First-principles data

| Crystal | Symmetry | System | Functional | Remark | A_iso(⁶⁹Ga) [MHz] | Dipolar hyperfine coupling T(⁶⁹Ga) (A∥ = A_iso + 2T) [MHz] |
|---|---|---|---|---|---|---|
| wurtzite GaN | P63mc | B on Ga's site next to Mn on Ga's site, charge +1, spin 3/2, about C1 symmetry, nucleus: Ga with 4 N at 1.93 to 2.01 Å, 3.24 Å from the atom with the most spin | r²SCAN on HSE06 geometries | the isotropic part lacks core polarization; in a test radical the isotropic part was over 25% off the all-electron value | 24.7 | 1.81 |
| β-gallium oxide | - | S substituting for O adjacent to Li substituting for Ga (SO–LiGa), charge -1, spin 1/2, on the Ga site with 4 O at a mean 1.84 Å and the O site with 3 Ga at a mean 1.91 Å, about Cs symmetry, nucleus: Ga with 5 O at 1.94 to 2.13 Å and 1 S at 2.30 Å, 2.3 Å from the atom with the most spin, mean of 2 alike | r²SCAN on HSE06 geometries | this charge is never the stable one; the isotropic part lacks core polarization; in a test radical the isotropic part was over 25% off the all-electron value | -74.8 | -1.62 |
| gallium arsenide | - | Ga monovacancy adjacent to S substituting for As (VGa–SAs), charge -1, spin 1/2, about Cs symmetry, nucleus: Ga with 4 As at 2.44 to 2.47 Å, 2.44 Å from the atom with the most spin, mean of 2 alike | PBEsol on HSE06 geometries | the isotropic part lacks core polarization | -12.0 | 1.73 |
| cubic indium oxide | - | Ga substituting for In adjacent to C substituting for O (GaIn–CO), charge +3, spin 1/2, on the In site with 6 O at a mean 2.19 Å, about C1 symmetry, nucleus: Ga with 3 O at 1.85 to 1.86 Å and 1 C at 1.91 Å, part of the defect, 3.31 Å from the atom with the most spin | HSE06 | probably depends on the cell's size; the isotropic part lacks core polarization | 6.38 | 4.76 |
| HZO | Pc, No. 7 | Ga substituting for Hf adjacent to Ga substituting for Hf (GaHf–GaHf), polar orthorhombic phase, Hf and Zr in alternate (001) planes, charge -1, spin 1/2, about C1 symmetry, nucleus: Ga with 4 O at 1.90 to 1.97 Å, part of the defect, 2.7 Å from the atom with the most spin | HSE06 | this charge is never the stable one; the isotropic part lacks core polarization | -19.3 | 0.47 |
| aluminum nitride | - | Zn substituting for Al adjacent to Ga substituting for Al (ZnAl–GaAl), charge 0, spin 1/2, about Cs symmetry, nucleus: Ga with 4 N at 1.94 to 1.95 Å, part of the defect, 4.9 Å from the atom with the most spin | r²SCAN on HSE06 geometries | the isotropic part lacks core polarization; in a test radical the isotropic part was over 25% off the all-electron value | -15.8 | 3.68 |
| 4H-silicon carbide | - | Mg substituting for Si adjacent to Ga substituting for Si (MgSi–GaSi), 4H polytype, charge 0, spin 3/2, on the hexagonal site of Si and the quasi-cubic site of Si, about Cs symmetry, nucleus: Ga with 4 C at 1.99 Å, part of the defect, 1.99 Å from the atom with the most spin | PBEsol on HSE06 geometries | the isotropic part lacks core polarization | -24.9 | 2.54 |
| gallium phosphide | - | Te substituting for P adjacent to O substituting for P (TeP–OP), charge +1, spin 1/2, about C1 symmetry, nucleus: Ga with 4 P at 2.36 Å, 3.87 Å from the atom with the most spin, the higher in isotropic coupling's size of 2 such | PBEsol on HSE06 geometries | this charge is never the stable one; the isotropic part lacks core polarization | 103 | 4.27 |